Computed values

Calculations on hafnium diboride (#191) (AlB2-type crystal, [2-1-10] shear loading on (0001), cell otherwise free to relax) with r²SCAN yield a minimum Hf–B distance at maximum stress among atoms that are neighbors in the unstrained crystal of 2.37 Å, a largest separation of initially neighbouring hafnium and boron atoms at the highest stress reached of 2.94 Å, a shortest B–B bond length at peak stress among bonds present in the unstrained crystal of 1.79 Å and a longest B–B bond length at peak stress (bonds as defined in the unstrained crystal) of 1.81 Å.